| Compound | Symmetry | System | Theory | Remark | Result |
|---|---|---|---|---|---|
| a-InZnO (In:Zn = 1:1) | - | Zn atom (neighbours O at 1.82, 1.85 and 1.91 Å; nearest metal Zn at 2.94 Å; 3.29 Å from the defect) at an O vacancy (charge +2; the missing O was bonded to 3 In and 1 Zn; nearest metals Zn at 2.1 Å, In at 2.4 Å, In at 2.6 Å, In at 2.7 Å and Zn at 2.8 Å) | HSE06 ΔSCF on r2SCAN geometries | not checked against measurements; a learned potential made the glass; without the cell's charged background, about 0.2 eV higher per unit of positive charge | Zn 2p binding energy relative to the average for zinc in the defect-free film 0.44 eV |
| Mg-substituted m-phase HfO2 (P21/c) with a Mg cation fraction of 3.12% and a compensating O-vacancy fraction of 1.56% | - | Hf31MgO63 SQS supercell, one configuration, matched to the polar phase's (111) plane at -2% biaxial strain, own lowest-energy orientation | r2SCAN+rVV10 | the monoclinic phase is strongly distorted | ECN of Mg 5.4; mean Mg bond length 2.084 Å; ECN of Hf 6.3; mean Hf bond length 2.108 Å; ECN of O 3.3; mean O bond length 2.111 Å |
| one cesium atom on free-standing monolayer 1H-WS2 with one tungsten vacancy | - | as adsorbed, periodic sheet model with 80 atoms | HSE06+rVV10 on r2SCAN+rVV10 geometries | - | ε_HOMO relative to E_vac on the atom's side -4.52 eV; ε_LUMO relative to E_vac on the atom's side -3.87 eV |
| addition reaction WO2Cl2 + HCl → WO(OH)Cl3 in the gas phase | - | - | ωB97M-V//ωB97X-D3(BJ) | - | Eckart tunnelling factor κ at 100 °C for the highest TS 2.7; Eckart tunnelling factor κ at 200 °C for the highest TS 1.8; Eckart tunnelling factor κ at 300 °C for the highest TS 1.5; Eckart tunnelling factor κ at 400 °C for the highest TS 1.3 |
| Si(100)-(2×1), with one NH2 and one H on each dimer, and every NH2 on the same side of the row | - | reaction N-H* + Zr(NMe2)4 → N-Zr(NMe2)3* + HNMe2 (first ligand exchange), 1.18 nm² cell | r2SCAN+rVV10 | - | TS bond length of the new H-N bond 1.34 Å; TS bond length of the new Zr-N bond 2.43 Å; TS bond length of the scissile N-H bond 1.26 Å; TS bond length of the scissile Zr-N bond 2.30 Å; lower limit for the imaginary reaction-coordinate frequency of the activated complex 1055 cm⁻¹ |
| single Sc atom on freestanding GaS monolayer with one S vacancy in the top S layer | - | as adsorbed, incident from above | r2SCAN+rVV10 | - | Bader effective charge of Sc, positive for electron loss 1.41 e; Hirshfeld atomic spin moment, Sc 0.57 Bohr magnetons; total magnetic moment 1 Bohr magnetons; d_min(Sc–S) 2.60 Å; d_min(Sc–Ga) 2.64 Å |
| dissociative ionization of gaseous HfCl2Br2 into HfCl2Br + Br⁺ + 2 e⁻ by electron impact | - | - | r2SCAN-D4//ωB97X-D3(BJ) | not checked against measurements | 0 K thermochemical limit for the reaction 16.38 eV |
| one Ag adatom on Stone-Wales-defective free-standing graphene | - | at the site where it adsorbs | r2SCAN+rVV10 | the atom heals the defect | Bader effective charge of Ag, positive for electron loss 0.20 e; Hirshfeld atomic spin moment, Ag 0.61 Bohr magnetons; total magnetic moment 1 Bohr magnetons; d_min(Ag–C) 2.32 Å |
| reaction Ti(Cp)* + H* → Ti* + CpH* on Si-terminated C54-TiSi2(111) | - | - | harmonic transition-state theory on r2SCAN+rVV10//rev-vdW-DF2 | the same calculation in rev-vdW-DF2 missed its lab check on barriers; only an estimate, as no saddle converged | log10(k_f/s⁻¹) at 200 °C, per site at unit coverages -15.4; log10(k_f/s⁻¹) at 300 °C, per site at unit coverages -10.3; log10(k_f/s⁻¹) at 400 °C, per site at unit coverages -6.7; log10 of the backward rate constant in site⁻¹ s⁻¹ at 300 °C and unit coverages 10.2 |
| the reaction CHCHCHCHCH* → CHCHCH* + C2H2* on Si-terminated CoSi2(111) | - | - | harmonic transition-state theory on RPBE//rev-vdW-DF2 | - | log₁₀ of the forward rate constant k_f (s⁻¹) at 200 °C 3.8; log₁₀ of the forward rate constant k_f (s⁻¹) at 300 °C 5.4; log₁₀ of the forward rate constant k_f (s⁻¹) at 400 °C 6.5; log10 of the backward rate constant in site⁻¹ s⁻¹ at 300 °C and unit coverages 3.4 |
| aqueous-phase scission of the silicon–germanium bond in SiH2(GeH3)-GeH3 (a molecular model for SiGe) by the F⁻ ion | - | associative attack at 1 molar etchant, with 3 more water molecules included explicitly | ωB97M-V/SMD//B3LYP-D4 | this method missed its lab check | electronic energy of the product complex relative to the isolated reactants -74.1 kJ/mol |
| gas-phase reaction TiBr4 + H2S → TiBr3(SH) + HBr | - | - | ωB97M(2)//PBE0-D3(BJ) | not checked against measurements; the barrier from the reactants' complex may be much higher | one-step barrier height in enthalpy at 298 K with respect to the free reactants 96.5 kJ/mol |
| c-boron nitride | - | interstitial zinc (Zn_i) diffusion, path: the lowest for long-range travel, charge +2 | r²SCAN | a rival form or path lies close; not checked against measurements | minimum eigenvalue of ΔP_ij = P_ij(saddle) − ⟨P_ij(ground state)⟩, averaged over orientations, P being the elastic dipole tensor (positive for expansion) -8.1 eV; middle principal value of the elastic dipole difference between the transition state and the orientational average of the ground state, positive for expansion -0.3 eV; largest principal value of the saddle-point elastic dipole tensor relative to the orientationally averaged ground-state dipole tensor (positive for lattice expansion) 19.8 eV |
| 180° domain wall on (010) in ferroelectric orthorhombic Pca2_1 Hf0.5Zr0.5O2 with N substituted for O at the wall | - | with the tetragonal pattern reversed and the polar layers in register, which is locally Pbca, cations ordered in planes that alternate along c, at +1% biaxial strain across the polar axis, charge -1, defect at (0.25, 0.75, 0.25) of the non-polar parent's cell, 3-fold O site, one defect per 53 Å² of wall, wall moving with oxygen crossing the cation plane | LDA on r2SCAN+rVV10 geometries | not checked against measurements | energy barrier for moving the defect-free domain wall over the same wall area 0.783 eV |
| dissociation of Al(CH3CH(CH2)CH3)2(Cp)* into Al(CH3CH(CH2)CH3)(Cp)* and CH3CH(CH2)CH3* on Al/Sc-terminated Al3Sc(111) | - | - | RPBE//rev-vdW-DF2 | - | transition-state level on the energy profile, with the gas-phase reactant as zero 1.02 eV |
| the gas-phase dissociative electron attachment e⁻ + ZrCl4(NCMe) → ZrCl3(NCMe) + Cl⁻ | - | NCMe: acetonitrile | B2GP-PLYP-D3(BJ)//ωB97X-D3(BJ) | not checked against measurements | 0 K thermochemical limit for the reaction 1.23 eV |
| NiGa5 | I4/mcm | r2SCAN-optimized geometry | r2SCAN+SOC + Boltzmann transport with a constant mean free path | not checked against measurements | transverse orbital magnetoresistance ratio averaged over three axes for field times mean free path of 100 T nm 3.9 %; transverse orbital magnetoresistance ratio averaged over three axes for field times mean free path of 1000 T nm 110 %; longitudinal orbital MR ratio [ρ(B) − ρ(0)]/ρ(0) at Bℓ = 100 T nm, three-axis mean 2.1 %; longitudinal orbital MR ratio [ρ(B) − ρ(0)]/ρ(0) at Bℓ = 1000 T nm, three-axis mean 30 % |
| gas-phase dissociation Ru(PMe3)⁻ → Ru⁻ + PMe3 | - | - | ωB97M-V//ωB97X-D3(BJ) | not checked against measurements; unsure, as CCSD(T) disagrees; spin-contaminated; an atom's spin-orbit lowering may be too small | ΔE_diss(0 K) 0.90 eV |
| reaction Ir(EtCp)(chd)* → Ir(EtCp)* + chd* on Ir(111) | - | chd: 1,3-cyclohexadiene | RPBE//rev-vdW-DF2 | this method puts whole depositions too far uphill | energy of reaction with all species adsorbed separately -2.37 eV |
| Cu2O(100) with 5.6 bridging OH/nm² (model of native copper oxide) | - | reaction Ru(EtCp)2 → C14H17Ru* + H* (by C-H scission, and then H2O leaves to the gas; Ru(EtCp)2 = bis(ethylcyclopentadienyl)ruthenium) at a full inhibitor layer of (dimethylamino)trimethylsilane (bound by SiMe3(NMe2) + H* → SiC3H9* + C2H7N; 2.8 per nm²), in-plane cell area 1.43 nm², pressure of the gas 10 Pa | transition-state theory on rev-vdW-DF2//r2SCAN+rVV10 | not checked against measurements; a surface atom is drawn up, over an unknown barrier; with estimated vibrations | E_a,des of the gaseous product at 250 °C (Arrhenius) 1.15 eV; decadic logarithm of the rate constant for release of the gaseous product from the surface in s⁻¹ at 250 °C 5.4 |
| clean W(110) vs. a-Si3N4, σ(NH2) = 4.3 nm⁻², σ(NH) = 4.3 nm⁻² | - | initial uptake of tricarbonyl(cycloheptatriene)molybdenum after the inhibitor acetic acid (100 Pa; a full layer wherever it stays), partial pressure of the precursor: 10 Pa | transition-state theory on optB88-vdW//r2SCAN+rVV10 (no better than guessing on published processes) | r2SCAN+rVV10 missed its lab check on sticking probabilities; first steps on ideal surfaces, not a film's selectivity; one patch of a glass that a learned potential made; the slab has a lower form; this approach missed its lab check on selectivity; uptake on Si3N4 is rough; uptake on W(110) is rough | log10 of the ratio of the uptake rate on W(110) to that on Si3N4 at 150 °C -3.9; log10 of the ratio of the uptake rate on W(110) to that on Si3N4 at 250 °C -3.9; log10 of the ratio of the uptake rate on W(110) to that on Si3N4 at 350 °C -3.8 |
| hydroxylated monoclinic-phase ZrO2 (-111), bridging OH site density 4.5 per nm² | - | reaction O-H* + ZrCp(NMe2)3 → O-Zr(NMe2)3* + CpH (first ligand exchange), lateral cell area of 1.33 nm² | ωB97M-V//r2SCAN+rVV10 | not checked against measurements; a more strongly bound state lies off this path | ΔE_ads before reaction (negative if bound) -1.57 eV |
| 4H-SiC | P63mc | Co on Si's site, 4H polytype, hexagonal (h) Si site, charge -2, 3 unpaired electrons, no free-carrier scattering, 1e20 defects/cm³ | PBEsol (partly with r2SCAN force constants) + T-matrix and Boltzmann transport | the same calculation in r2SCAN missed its lab check on dopants that give free carriers; the defect's scattering is probably a little low; leaves out scattering by the defect's spin or reorientation; from a small supercell, whose images affect the defect strongly | mean defect scattering rate of 2 THz phonons 0.22 ns⁻¹; mean defect scattering rate of 3 THz phonons 1.6 ns⁻¹; mean defect scattering rate of 4 THz phonons 11 ns⁻¹; mean defect scattering rate of 6 THz phonons 270 ns⁻¹; mean defect scattering rate of 8 THz phonons 100 ns⁻¹; mean defect scattering rate of 12 THz phonons 98 ns⁻¹ |
| an O vacancy in amorphous In-Ga-Zn oxide (In:Ga:Zn = 2:1:3) | - | 162-atom sample no. 1, Fermi level at the conduction band minimum, against ½O2 | DD-PBE0 | a learned potential made the glass; not checked against measurements; corrected for the glass's own relaxation | ΔE_f(min) + ΔE_m(long-range) for charge state +2 3.40 eV |
| wurtzite Al0.75Sc0.25N with Ga on 25% of the cation sites | - | stress-free, one quasi-random Al24Sc12Ga12N48 cell | r2SCAN+rVV10 | this method missed its lab check | high-frequency dielectric constant perpendicular to the c axis 5.07; optical dielectric constant along the c-axis 5.26 |
| AlN(10-10), with one NH2 on each top Al and one H on each top N | - | band of the C-H stretch of CH3 bonded to N (the 3rd highest in wavenumber of 3 such; one mode per cell) at the reacting site after the step N-H* + Hf(NMe2)4 → N-Hf(NMe2)3* + HNMe2, 0.9 nm² cell | rev-vdW-DF2 | the product may have lower forms | average interatomic distance in the bonds that stretch 1.116 Å |
| amorphous Si3N4 with NH2 and NH site densities of 4.3 and 4.3 nm⁻², respectively, vs. amorphous SiO2 with an OH site density of 4.1 nm⁻² | - | initial uptake of Hf(NO3)4 with no inhibitor, partial pressure of the precursor: 10 Pa | transition-state theory on ωB97M-V//r2SCAN+rVV10 (no better than guessing on published processes) | r2SCAN+rVV10 missed its lab check on sticking probabilities; first steps on ideal surfaces, not a film's selectivity; one patch of a glass that a learned potential made; the slab has a lower form; this approach missed its lab check on selectivity; uptake on Si3N4 may be too high | decadic logarithm of the uptake rate ratio r(Si3N4)/r(SiO2) at 250 °C 1.4; decadic logarithm of the uptake rate ratio r(Si3N4)/r(SiO2) at 350 °C 1.1 |
| cubic diamond (carbon) | - | Si_C, 1 × 10²⁰ neutral defects per cubic centimeter | PBEsol (partly with r2SCAN force constants) + T-matrix and Boltzmann transport | the same calculation in r2SCAN missed its lab check | lattice thermal conductivity at room temperature with defect scattering from the mass difference only 1070 W/m-K; lattice thermal conductivity κ_L at room temperature including only the force-constant perturbation of the defect 1240 W/m-K |
| a-InZnO (In:Zn = 1:3) | - | In atom (with a share of the trapped electrons; neighbours O at 2.08, 2.12, 2.22 and 2.33 Å; nearest metal In at 2.79 Å; 2.96 Å from the defect) at interstitial H (charge -1; as a hydroxyl; nearest metals Zn at 2.4 Å, Zn at 2.5 Å, Zn at 2.6 Å, Zn at 2.6 Å and Zn at 2.7 Å) | r2SCAN ΔSCF | not checked against measurements; a learned potential made the glass; it may ionize in a larger cell; metals trap two of the electrons, and in HSE06 such forms are almost never as stable as charge +1; without the cell's charged background, about 0.2 eV higher per unit of positive charge | In 3d binding energy relative to the average for indium in the defect-free film -0.24 eV |
| reaction Mo((CH3)3CN)2(N(CH3)2)2* → Mo((CH3)3CN)(N(CH3)2)2* + (CH3)3CN* on Si-terminated hexagonal MoSi2(10-11) | - | - | RPBE//rev-vdW-DF2 | the saddle has no imaginary mode on a rigid slab | transition-state level on the energy profile, with the gas-phase reactant as zero 1.92 eV |
| a-Al2O3 (7.2 OH/nm²) | - | MoCl5 adsorbed on a full inhibitor layer of aniline (bound by aniline + OH* → C6H6N* + H2O; 4.5 per nm²), slab cell with a surface area of 1.11 nm² | r2SCAN+rVV10 | one patch of a glass that a learned potential made; the slab has a lower form | shortest distance from the molecule's Cl to an inhibitor's H 2.79 Å; precursor Mo height above the top non-hydrogen atom of the undisturbed layer 3.0 Å; Q_Bader(adsorbate) -0.37 e |
| aqueous conversion of [Co(C2H3O2)(H2O)5]²⁺ (octahedral, singlet, ligand bound by 1 carboxyl O) to [Co(C2H3O2)(H2O)4]²⁺ (octahedral, singlet, ligand bound by 2 carboxyl O) | - | balanced by liquid water; ligand, in any protonation state: acetate | ωB97M-V/SMD//B3LYP-D4 with no outer waters | not checked against measurements | ΔG° at 25 °C 8.8 kJ/mol |